When interstitial Na at the threading screw (c-type) dislocation in GaN (gallium mononitride) in P63mc (Burgers vector [0001], line along [0001], lowest core structure found, one defect per 10.4 Å of line) is calculated with r²SCAN, the d_min(Na–X) in bulk, X = any neighboring atom, charge state +1 is 2.13 Å and the Löwdin charge of Na in the bulk, charge state +1 is 0.87 e.